Simulation summary

r2SCAN+D3(BJ)-ATM+SOC run on Li2ZrTeO6 in R3, +0.8% biaxial strain in the (0001) plane (remark: doubtful) finished: hole effective mass m_h* harmonically averaged over directions = 2.347 m_e
GFN1-xTB (tight binding) run on HfGeSi4N8 in Pm, +1.2% biaxial strain in the (001) plane (remark: doubtful) finished: hole effective mass m_h* harmonically averaged over directions = 2.668 m_e
PBEsol run on Sn2GeSi3N8 in Pm, +0.5% biaxial strain in the (001) plane (remark: doubtful) finished: hole effective mass m_h* harmonically averaged over directions = 1.541 m_e
WC run on Na2Mg3Te4 in P-43m, no. 215 finished: hole effective mass m_h* harmonically averaged over directions = 0.501 m_e